Task: estimate the HSE06 on r2SCAN+rVV10 geometries result for a freestanding (111)-oriented monoclinic ZrO2 (P21/c) thin film with a thickness of 3 cation layers (O → 2 F substitution, 4 per 49 Å² on each side) (remark: not checked against measurements).
Answer: change in ionization potential relative to the bare film (from the bulk VBM, averaged over both surfaces) 2.81 eV